First-principles data

r2SCAN gives a (21-30)-oriented Pd5AuIn3 surface (P6_3/mcm) a surface energy of 1.27 J/m².
r2SCAN predicts that the (211) surface of ScO (Fm-3m) has a surface energy of 1.21 J/m².
r2SCAN+rVV10 gives a (0001)-oriented TiAuAl surface (P6_3/mmc) a surface energy of 1.72 J/m².
r2SCAN gives the (103) surface of Mn2Ni (I4/mmm) a surface energy of 1.66 J/m².
r2SCAN predicts that a (0 2 1)-oriented Hf2AgN surface (Cmcm) has a surface energy of 2.03 J/m².
r2SCAN gives a (2 1 1)-oriented Ti3B2 surface (P4/mbm) a surface energy of 2.61 J/m².
r2SCAN gives the (201) surface of HfZr4O (C2/c) a surface energy of 1.95 J/m².
r2SCAN gives a (1 1 4)-oriented Mn2Pd7Sn3 surface (I4/mmm) a surface energy of 1.26 J/m².